Calculated properties

* low-density a-InGaZnO$_4$ (ρ = 4.75 g/cm³), O atom (bonded to 2 Ga and 1 Zn; 2.78 Å from the defect) at interstitial H (charge -1; as H on metal; nearest metals Ga at 1.6 Å, Zn at 2.1 Å, Ga at 3.2 Å, Zn at 3.4 Å and In at 3.7 Å): r2SCAN (remark: such values missed their lab check; a learned potential made the glass; usually not the lowest form at this charge) nuclear quadrupole coupling constant C_Q of ¹⁷O 4.65 MHz, quadrupolar asymmetry parameter η$_Q$ 0.69
* amorphous In-Ga-Zn-O (In:Ga:Zn = 2:1:1), O atom (bonded to 3 In; 3.94 Å from the defect) at interstitial H (charge -1; as H on metal; nearest metals In at 1.7 Å, Zn at 2.3 Å, Ga at 3.0 Å, In at 3.4 Å and In at 3.4 Å): LAK on r2SCAN geometries (remark: such values missed their lab check; a learned potential made the glass; usually not the lowest form at this charge) nuclear quadrupole coupling constant C_Q of ¹⁷O 4.01 MHz
* amorphous In-Ga-Zn-O (In:Ga:Zn = 1:3:6), O atom (bonded to 1 Ga and 2 Zn; 2.62 Å from the defect) at interstitial H (charge +1; as a hydroxyl; nearest metals Zn at 2.5 Å, Zn at 2.5 Å, Zn at 2.5 Å, In at 2.6 Å and Zn at 3.1 Å): r2SCAN (remark: such values missed their lab check; a learned potential made the glass) nuclear quadrupole coupling constant C_Q of ¹⁷O 4.95 MHz, quadrupolar asymmetry parameter η$_Q$ 0.54
* amorphous In-Ga-Zn-O (In:Ga:Zn = 4:2:3), O atom (bonded to 2 In, 1 Ga and 1 Zn; 3.15 Å from the defect) at an O vacancy holding one H (charge +1; as H on metal; the missing O was bonded to 3 In; nearest metals In at 2.1 Å, In at 2.2 Å, In at 2.4 Å, In at 3.1 Å and In at 3.2 Å): r2SCAN (remark: such values missed their lab check; a learned potential made the glass; the sign means little, as η is near 1) nuclear quadrupole coupling constant C_Q of ¹⁷O -2.67 MHz, quadrupolar asymmetry parameter η$_Q$ 0.90
* Ga$_2$O$_3$ in the amorphous state, O atom (bonded to 3 Ga at 1.83 to 1.92 Å), defect-free, quenched sample 1: LAK on r2SCAN geometries (remark: such values missed their lab check; a learned potential made the glass) nuclear quadrupole coupling constant C_Q of ¹⁷O 5.16 MHz
* In-Zn-O in the amorphous phase (In:Zn at. ratio 1:3), O atom (bonded to 4 Zn; 2.13 Å from the defect) at an O vacancy (charge 0; the missing O was bonded to 1 In and 3 Zn; nearest metals Zn at 1.7 Å, In at 1.9 Å, Zn at 1.9 Å, Zn at 2.2 Å and Zn at 3.0 Å): LAK on r2SCAN geometries (remark: such values missed their lab check; a learned potential made the glass; it may ionize in a larger cell) nuclear quadrupole coupling constant C_Q of ¹⁷O 2.89 MHz
* amorphous In-Ga-Zn-O (In:Ga:Zn = 1:3:2), O atom (bonded to 1 In, 1 Ga and 1 Zn; 2.95 Å from the defect) (the higher in coupling of 2 such) at an O vacancy holding one H (charge +1; as H on metal; the missing O was bonded to 2 In, 1 Ga and 1 Zn; nearest metals Ga at 1.7 Å, In at 2.1 Å, In at 2.6 Å, Zn at 2.6 Å and Ga at 3.7 Å): r2SCAN (remark: such values missed their lab check; a learned potential made the glass) nuclear quadrupole coupling constant C_Q of ¹⁷O 5.99 MHz, quadrupolar asymmetry parameter η$_Q$ 0.20
* In$_2$O$_3$ in the amorphous state, O atom (bonded to 4 In; 3.20 Å from the defect) at an O vacancy holding one H (charge +1; as H on metal; the missing O was bonded to 4 In; nearest metals In at 1.9 Å, In at 2.2 Å, In at 2.3 Å, In at 2.5 Å and In at 3.7 Å): r2SCAN (remark: such values missed their lab check; a learned potential made the glass) nuclear quadrupole coupling constant C_Q of ¹⁷O -2.05 MHz, quadrupolar asymmetry parameter η$_Q$ 0.59